{"formula": "Ag2LiCl2Br", "sg": "P3m1, #156", "case": "neutral missing silver atom (next to 3 Br and 3 Cl), 24-atom cell", "xc": "B3LYP", "remark": "doubtful", "total magnetization of the cell [μB]": 1}
{"formula": "Sc2InGaO6", "sg": "R3", "case": "Cd substituting for Ga, 1 in 4", "xc": "DFT-PBE", "remark": "doubtful: a missing or small moment may come from starting with too little spin, or none", "total magnetization of the cell [μB]": 0.000, "highest spin moment of any atom [μB]": 0.000}
{"formula": "Bi3SbSe3Te3", "case": "I substituting for Se (next to 3 Bi) in a sheet, 1 in 6", "xc": "DFT-PBE", "remark": "doubtful", "total magnetization of the cell [μB]": 0.280, "highest spin moment of any atom [μB]": 0.019}
{"formula": "Sn3GeO8", "sg": "Immm", "case": "As substituting for O (site 3 of 3), 1 in 16", "xc": "DFT-PBE", "remark": "doubtful", "total magnetization of the cell [μB]": 0.407, "highest spin moment of any atom [μB]": 0.130}
{"formula": "TaNbO5", "sg": "P2/m, #10", "case": "substitutional fluorine on the oxygen site (next to 2 Nb), 1 in 20", "xc": "DFT-PBE", "remark": "doubtful", "total magnetization of the cell [μB]": 0.263, "highest spin moment of any atom [μB]": 0.045}
{"formula": "C", "sg": "Fmmm", "case": "neutral C interstitial, 24-atom cell", "xc": "DFT (LDA)", "remark": "doubtful: the moment doesn't fit the electron count, so bands are partly filled on this k-mesh", "total magnetization of the cell [μB]": 0.550, "highest spin moment of any atom [μB]": 0.036}
{"formula": "silver bifluoride", "sg": "R-3m, #166", "case": "neutral missing silver atom, 52-atom cell", "xc": "PBE0", "total magnetization of the cell [μB]": 1, "highest spin moment of any atom [μB]": 0.085}
{"formula": "GeSi2O6", "sg": "C2", "case": "Sb substituting for Ge, 1 in 4", "xc": "DFT (LDA)", "total magnetization of the cell [μB]": 1, "highest spin moment of any atom [μB]": 0.195}
{"formula": "Cs5RbCl6", "sg": "P-3m1", "case": "neutral Cl vacancy (site 1 of 3), 36-atom cell", "xc": "DFT-PBEsol", "remark": "doubtful", "total magnetization of the cell [μB]": 0.997}
{"formula": "HfC", "sg": "P63mc", "case": "N substituting for C (site 2 of 2), 1 in 16", "xc": "optB88-vdW", "remark": "doubtful", "total magnetization of the cell [μB]": 0.121, "highest spin moment of any atom [μB]": 0.008}
{"formula": "ordered Ge1.5Si1.5N4", "sg": "R3, #146", "case": "neutral missing germanium atom, 28-atom cell", "xc": "DFT-PBEsol", "total magnetization of the cell [μB]": 4, "highest spin moment of any atom [μB]": 0.271}
{"formula": "GeSi2N4", "sg": "Imma, #74", "case": "neutral missing silicon atom (4-fold site), 56-atom cell", "xc": "DFT-PBE", "remark": "doubtful: the moment doesn't fit the electron count, so bands are partly filled on this k-mesh", "total magnetization of the cell [μB]": 3.634, "highest spin moment of any atom [μB]": 0.419}